DFT results

TiVCN (P4/mmm) by PET-OMAD-S (machine-learned potential) -> second-order elastic constant C44 138.7 GPa, VRH Poisson's ratio 0.248, longitudinal sound speed in the polycrystalline material 9.292 km s⁻¹, polycrystalline transverse sound velocity 5.380 km s⁻¹, Debye temperature from elastic constants 851.6 K
Bi3SbSe3Te3 (R3m) by PET-MAD-S 1.6+D3(BJ) (machine-learned potential) -> second-order elastic constant C44 20.32 GPa
Zr3Co3Ge2Si (P-6) by MACE-MPA-0 (machine-learned potential) -> second-order elastic constant C44 125.0 GPa
GaAlSbBi (P3m1) by GGA-PBE (remark: doubtful) -> second-order elastic constant C44 19.38 GPa, VRH Poisson's ratio 0.268, longitudinal sound speed in the polycrystalline material 3.571 km s⁻¹, polycrystalline transverse sound velocity 2.010 km s⁻¹, Debye temperature from elastic constants 210.3 K
TaSi5C5Sn (P3) by PET-OMat-S (machine-learned potential) -> second-order elastic constant C44 91.61 GPa, VRH Poisson's ratio 0.256, longitudinal sound speed in the polycrystalline material 7.273 km s⁻¹, polycrystalline transverse sound velocity 4.165 km s⁻¹, Debye temperature from elastic constants 595.8 K
SnRu2PbO6 (P4/mmm) by MACE-MPA-0 (machine-learned potential) -> second-order elastic constant C44 50.23 GPa
B2NP (P3m1) by PET-MAD-S 1.6 (machine-learned potential) -> second-order elastic constant C44 167.5 GPa
AlNi6Fe (P4/mmm) by SevenNet-0 (machine-learned potential) -> second-order elastic constant C44 88.72 GPa, VRH Poisson's ratio 0.360, longitudinal sound speed in the polycrystalline material 5.686 km s⁻¹, polycrystalline transverse sound velocity 2.661 km s⁻¹, Debye temperature from elastic constants 399.9 K